As3 In4 N1 (#215) was studied in PET-OMAD-S (machine-learned potential), where its mean atomic volume equals 24.6 Å³ per atom.

Within rev-vdW-DF2, Bi1 P1 Ru4 (#99) is found to have a mean density of states in a window of roughly ±0.2 eV centred on E_F of 0.963 states/eV per atom.

Within DFT (PBEsol), Nb1 S4 Ti1 (#14) is found to have a mean atomic volume of 18.5 Å³ per atom.

Within BLYP, a two-dimensional (2D) nanosheet of moly disulfide is found to have an IP of 5.64 eV.

Within WC, Mn2PtPd5 (P4/mmm) is found to have a magnetization M of 1.07 μB/atom.

Ga2 In1 La1 S6 (#123) was studied in SevenNet-l3i5 (machine-learned potential) (remark: doubtful: it relaxed to a cell whose proportions differ from the given one's by over 8%), where its lowest zone-centre optic mode frequency (negative when imaginary) equals -101.5 cm-1.

Within DFT (PBEsol), Nd1 Rb1 Te2 (#166) (constrained to the KNdTe2 lattice) is found to have an average nearest-neighbor distance of 3.219 angstrom and a mean bond length between the Rb site and its 6 nearest neighbours of 3.530 angstrom.

Within r²SCAN+D3(BJ), In1 N3 Sc2 (#164) (+2% axial strain along [0001] at fixed cross-section) is found to have a hole conductivity effective mass (directional harmonic mean) of 0.424 mₑ.

Y166 (#191) ([0001] axis strained uniaxially by +2.4%) was studied in WC, where its magnetization M equals 1.03 μB/atom.

Ge7 P16 Si5 (#1) was studied in revPBE, where its hole conductivity effective mass (directional harmonic mean) equals 0.742 mₑ.

Within DFT (r2SCAN), C1 Nb1 Si1 W1 (#160) ((0001) in-plane biaxial strain of +1.2%) is found to have a mean atomic volume of 13.7 Å³ per atom.

Within DFT (PBEsol), NaLaTi2O6 (P4/mmm) (on the lattice of NaLaZr2O6) is found to have a calculated E_gap of 1.48 eV.

Within DFT (PBEsol), Dy1 Nb1 S4 (#119) (3 GPa) (remark: doubtful) is found to have a mean density of states in a window of roughly ±0.2 eV centred on E_F of 1.139 states/eV per atom.

Within revTPSS, Cd1 Mg1 O3 Sn1 (#25) is found to have a formation energy per atom of -1.51 eV/atom.

Within rev-vdW-DF2, Fe2 I1 P1 (#156) (constrained to the Mn2PI lattice) is found to have a mean density of states in a window of roughly ±0.2 eV centred on E_F of 1.180 states/eV per atom, a mean Fermi velocity ⟨v_F⟩ of 1.277 10⁵ m/s, a spin polarization around the Fermi energy of -31.27 % and a largest on-site spin moment of 2.714 μB.

Within DFT (PBE), β-trisilicon tetranitride ((10-10) in-plane biaxial strain of -2%) is found to have a hole conductivity effective mass (directional harmonic mean) of 1.045 mₑ, a strain energy of 12.41 meV per atom and a mean biaxial stress (tension positive) of -9.525 GPa.

Within MACE-MPA-0+D3(BJ) (machine-learned potential), wurtzite zinc monoxide is found to have a formation energy per atom of -1.57 eV/atom. Experimentally, ZnO (P63mc) has a formation enthalpy of -348.28 kJ/mol, or -1.8048 eV/atom (zincite, 298 K).

Within DFT (PBEsol), Ge1 Mg1 O4 Zn1 (#74) ([100] axis strained uniaxially by +1%) is found to have a calculated E_gap of 1.80 eV.

Within PBE+D3(BJ), hafnium(IV) telluride (#164) (remark: without LO-TO splitting) is found to have a maximum zone-center phonon frequency (no LO-TO splitting) of 185 cm-1.

SbTe (P63/mmc) (started as NiAs type) was studied in PW91 (remark: doubtful: it includes the strain energy of another functional's geometry), where its relative energy vs. the P-3m1 polymorph equals 196.7 meV per atom.

Co1 Mn1 Ni2 (#47) ([010] axis strained uniaxially by +0.75%) was studied in DFT (PBE), where its mean atomic volume equals 11.5 Å³ per atom.

copper indium oxide (#156) ((0001) in-plane biaxial strain of -1.5%) was studied in DFT-LDA, where its mean density of states in a window of roughly ±0.2 eV centred on E_F equals 0.421 states/eV per atom, its mean Fermi velocity ⟨v_F⟩ equals 1.950 10⁵ m/s, its strain energy equals 3.652 meV per atom and its mean biaxial stress (tension positive) equals -2.947 GPa.

Al1 In1 Sb2 (#115) ((110) in-plane biaxial strain of +2%) was studied in DFT (PBE), where its calculated smallest valence-to-conduction band gap at the same k-point equals 0.265 eV.

Within hybrid DFT (HSE06), a sheet of NbSeI2 is found to have a calculated smallest valence-to-conduction band gap at the same k-point of 1.416 eV.

Al1 As3 B1 Ga1 (#156) was studied in PET-MAD-S 1.6 (machine-learned potential), where its formation energy per atom equals -0.19 eV/atom.

Ge2 Nb1 Ti1 (#65) (5 GPa) was studied in DFT (r2SCAN), where its calculated E_gap equals 0.00 eV.

Within PET-OMat-S (machine-learned potential), In2GaP3 (P3m1) (+1% biaxial strain in the (0001) plane) is found to have a strain energy of 2.032 meV per atom and a mean biaxial stress (tension positive) of 1.307 GPa.

Within DFT (PBEsol), wurtzite AlSb (P63mc) (remark: doubtful) is found to have an ε(0) of 13.0. Experiment gives AlSb (F-43m) a static permittivity of 11 (300 K).

delta-tantalum(III) nitride was studied in PET-OMat-S (machine-learned potential), where its longitudinal sound velocity v_l (polycrystalline) equals 5.130 km s⁻¹, its v_t (polycrystal) equals 2.214 km s⁻¹ and its Debye temperature from elastic wave velocities equals 337.1 K.

Within PET-OMAD-S+D3(BJ) (machine-learned potential), hafnium oxysulfide (#115) (remark: doubtful: it relaxed to a cell whose proportions differ from the given one's by over 8%) is found to have a mean atomic volume of 17.6 Å³ per atom.

Within rigid-ion Morse (force field), O6 Si1 Sn1 Zn2 (#146) ((0001) in-plane biaxial strain of +1%) is found to have a mean atomic volume of 10.3 Å³ per atom.

Within EAM (force field), Co1 Cu5 Ni4 (#187) ((0001) in-plane biaxial strain of -1.5%) is found to have a mean atomic volume of 11.2 Å³ per atom.